Computed values

At the HSE06 level, a monoclinic C6H15NO8(101) slab (space group P21) (H termination above 2 H (out of C2H3O5), CH, CH (out of CH2), N, H (out of 3 H), HO, H, O, 2 H (out of 3 H), 2 H, H (out of CH2), O, C2HO5 (out of C2H3O5) and C4H2, from the bulk band edges) shows an IP of 5.98 eV.